First-principles data

α-quartz SiO2(10-10) with 7.6 vicinal silanols per nm², recoil ejection of Si(OH) from the surface, 26.13 eV recoil of Si(OH) as a whole along the outward surface normal, 3 Si-O bonds to the surface, Si 1.35 Å below the highest atom, 1.31 nm² cell, 0 K, single trajectory, departing fragment = kicked atoms plus any ligands still attached, minus any atoms that broke away; r2SCAN molecular dynamics; normal-component kinetic energy of the leaving fragment at 60.38 fs 0.78 eV; normal-component kinetic energy of the leaving fragment at 92.8 fs 0.34 eV; normal-component kinetic energy of the leaving fragment at 125.58 fs 0.63 eV; normal-component kinetic energy of the leaving fragment at 152.47 fs 0.38 eV
clean amorphous InGaZnO4 after replacing O with 2 Br at 3.4 nm⁻², recoil ejection of InBr from the surface, simulated at 0 K in a 1.16 nm² cell, one trajectory: InBr (3 In-O and 2 In-Br bonds to the surface, In 1.86 Å below the highest atom) kicked as a whole along the outward normal with 8.879 eV, the departing fragment being the kicked atoms plus any ligands held on them, less any that have broken away; r2SCAN molecular dynamics (remark: a learned potential made the glass); normal-component kinetic energy of the leaving fragment at 20.04 fs 7.67 eV; normal-component kinetic energy of the leaving fragment at 38.04 fs 6.11 eV; normal-component kinetic energy of the leaving fragment at 59.04 fs 4.54 eV; normal-component kinetic energy of the leaving fragment at 86.04 fs 3.13 eV; normal-component kinetic energy of the leaving fragment at 116.04 fs 2.18 eV; normal-component kinetic energy of the leaving fragment at 152.04 fs 1.50 eV
fluorinated monoclinic HfO2(001) with 7.6 bridging F per nm², then modified by replacing O with 2 F at 5.7 per nm², recoil ejection of HfF from the surface, simulated at 0 K in a 1.06 nm² cell, one trajectory: HfF (2 Hf-O and 5 Hf-F bonds to the surface, Hf 1.61 Å below the highest atom) kicked as a whole along the outward normal with 7.658 eV, the departing fragment being the kicked atoms plus any ligands held on them, less any that have broken away; r2SCAN molecular dynamics (remark: may be off, as the trajectory didn't conserve energy well); normal-component kinetic energy of the leaving fragment at 242.04 fs 0.82 eV; normal-component kinetic energy of the leaving fragment at 308.03 fs 0.35 eV
I-modified H-Si(111) (originally one H on each top Si, 2.6 I/nm² in place of H), recoil ejection of SiI from the surface, kick along the outward normal to the group SiI as a whole, which has 3 Si-Si bonds to the surface and whose Si lies 2.48 Å below the highest atom, 1.15 nm² cell at 0 K, one trajectory after a recoil of 29.13 eV, the departing fragment being the kicked atoms with any ligands that hung on them, less any that have broken away; r2SCAN molecular dynamics; normal-component kinetic energy of the leaving fragment at 65.32 fs 19.19 eV
O/W(110) at a coverage of 4.7 atoms/nm², recoil ejection of WO2 from the surface, WO2 with its shared ligands kicked outward normal to the surface, its W bonded to 10 surface W atoms and its O atoms making 4 bonds to surface W, W 1.15 Å under the uppermost atom, 0.85 nm², 0 K, one run at 14.04 eV recoil, fragment being the kicked atoms carrying any ligands that held on, minus any that split away; r2SCAN molecular dynamics; normal-component kinetic energy of the leaving fragment at 15.47 fs 11.23 eV; normal-component kinetic energy of the leaving fragment at 34.3 fs 7.72 eV; normal-component kinetic energy of the leaving fragment at 54.7 fs 6.13 eV; normal-component kinetic energy of the leaving fragment at 75.7 fs 5.59 eV; normal-component kinetic energy of the leaving fragment at 99.7 fs 3.21 eV; normal-component kinetic energy of the leaving fragment at 137.82 fs 1.38 eV
fluorinated m-ZrO2(001), 7.5 F nm⁻² in bridging sites, recoil ejection of ZrF2 from the surface, outward-normal kick to the whole ZrF2 group incl. shared ligands, 4 Zr-O and 2 F-Zr bonds to the surface, Zr 1.14 Å below the highest atom, 1.07 nm² cell, 0 K, one trajectory, 13.88 eV recoil, departing fragment = kicked atoms plus ligands that stayed on them, minus any that broke away; r2SCAN molecular dynamics; normal-component kinetic energy of the leaving fragment at 13.13 fs 11.38 eV; normal-component kinetic energy of the leaving fragment at 24.28 fs 8.86 eV; normal-component kinetic energy of the leaving fragment at 39.28 fs 6.59 eV; normal-component kinetic energy of the leaving fragment at 56.26 fs 4.93 eV; normal-component kinetic energy of the leaving fragment at 76.46 fs 3.28 eV; normal-component kinetic energy of the leaving fragment at 102.79 fs 2.12 eV